Calculated properties

GGA-PBEsol predicts that InAgNa2F6 [Fm-3m] has a lowest optical phonon at the zone centre (negative if imaginary) of -131.9 cm⁻¹ and a birefringence (extraordinary less ordinary index) of 0.000.
PET-OMAD-S (machine-learned potential) predicts that Cu4S2SeTe [R3m] has a lowest optical phonon at the zone centre (negative if imaginary) of 34.15 cm⁻¹.